Computed values

[ωB97M-V/C-PCM//B3LYP-D4] In-N bond breaking by HCl(aq) in InN modeled as an In(OH)2(H2O)-NHIn(OH)2(H2O) cluster, 3 further explicit waters, etchant at 1 mol/L, its parts already together, a path on which the metal first binds the new group (remark: this method missed its lab check; the change with temperature is unreliable; the metal has fewer neighbors than in many solids, so may react far more easily than its film; the metal may hold too few waters; ωB97M-V's barriers on metals are below measured ones; forms with a further bridge, which can be much lower, were left out): log10 of the per-bond transition state theory rate in s⁻¹ at 80 °C with 1 M preformed etchant complex = 3.7
[PBE0-D3(BJ)/SMD//B3LYP-D4] Si–Si bond cleavage by water in the Si cluster model SiH2(OH)-SiH2OH in the aqueous phase, 3 further explicit waters, in pure water, associative path (remark: this method missed its lab check; the change with temperature is unreliable): decadic logarithm of the Eyring–Polanyi rate per bond in s⁻¹ at 80 °C in neat water = -4.3, decadic logarithm of the Eyring–Polanyi rate per bond in s⁻¹ at 160 °C in neat water = -2.7
[LC-ωPBE-D3(BJ)/SMD//B3LYP-D4] Si-O bond breaking by H2SO4(aq) in SiO2 modeled as a Si(OSiH3)F2-OSiH3 cluster, 3 further explicit waters, etchant at 1 mol/L, its parts already together, associative path (remark: this method missed its lab check; the change with temperature is unreliable): log10 of the per-bond transition state theory rate in s⁻¹ at 80 °C with 1 M preformed etchant complex = 0.7, log10 of the per-bond transition state theory rate in s⁻¹ at 160 °C with 1 M preformed etchant complex = 1.0
[PBE0-D3(BJ)/SMD//B3LYP-D4] hydrolytic cleavage of the silicon–nitrogen bond of the SiCN model compound Si(OH)3-N(CH3)2 by H2O in an aqueous medium, 3 further explicit waters, in pure water, associative path (remark: this method missed its lab check; the change with temperature is unreliable; ωB97M-V's Si-N barriers are far below those from measured etch rates): decadic logarithm of the Eyring–Polanyi rate per bond in s⁻¹ at 80 °C in neat water = 4.3, decadic logarithm of the Eyring–Polanyi rate per bond in s⁻¹ at 160 °C in neat water = 4.1